First-principles data

At the vdW-DF-C09 level, Li substituting for Al in fluorite-type PtAl2 (Fm-3m) (1 in 16) shows an electronic density of states near the Fermi level (within about 0.4 eV) of 0.390 states/eV per atom.

According to HSE06, Co substituting for Ir in IrNiCu2Al4 (Cmm2) (1 in 4) has an electronic density of states near the Fermi level (within about 0.4 eV) of 0.221 states/eV per atom.